Simulation summary

1. MoN2 (P63/mmc): DFT-r2SCAN Mo RMS displacement per axis at 0 K 0.026 Å, N RMS displacement per axis at 0 K 0.045 Å
2. half-Heusler TiRhSb: DFT-r2SCAN Fröhlich effective mass for holes 1.0 mₑ, Fröhlich effective mass for electrons 0.69 mₑ
3. SrNb4O11 (P6322), n-type carriers: HSE06 with spin–orbit coupling Seebeck coefficient at 600 K and a carrier concentration of 1e+18 cm⁻³ -777 μV K⁻¹, Seebeck coefficient at 600 K and a carrier concentration of 1e+19 cm⁻³ -579 μV K⁻¹, Seebeck coefficient at 600 K and a carrier concentration of 1e+20 cm⁻³ -382 μV K⁻¹, Seebeck coefficient at 600 K and a carrier concentration of 1e+21 cm⁻³ -191 μV K⁻¹
4. In2Se5 (Cc), for T = 300 K: r²SCAN+rVV10 median mean free path (MFP) of heat-conducting phonons 12 nm, median group speed of heat-conducting phonon modes 1.2 km/s, median lifetime of heat-carrying phonons 11 ps